Computed values

GGA-PBEsol gives the Sr-Mg-In-Al compound SrMg2InAl (I4mm) (remark: without LO-TO splitting) a highest-frequency Γ mode without LO–TO splitting of 275 cm^-1.
r²SCAN gives ZnAlPSe (R3m) (remark: without LO-TO splitting) a highest-frequency Γ mode without LO–TO splitting of 437 cm^-1.
HSE06 predicts that MgCd2S2Te (P3m1) (remark: without LO-TO splitting) has a highest-frequency Γ mode without LO–TO splitting of 306 cm^-1.
r²SCAN gives LuSi2TaO8 (I-4) (remark: without LO-TO splitting) a highest-frequency Γ mode without LO–TO splitting of 889 cm^-1.